Calculated properties

α-quartz SiO$_{2}$(10$\bar{1}$0) with a vicinal silanol density of 7.6 nm⁻², gain peak (mostly the antisymmetric C-H stretch of CH3 bonded to Si) in the infrared difference spectrum (after less before, reacting groups only, field normal to the surface, 20 cm-1 line width) of the step O-H* + SiMe3(NMe2) → O-SiMe3* + HNMe2, 1.3 nm² per periodic cell | r2SCAN+rVV10 (remark: such values missed their lab check in r2SCAN+rVV10; the product may have lower forms) | harmonic wavenumber 3100 cm-1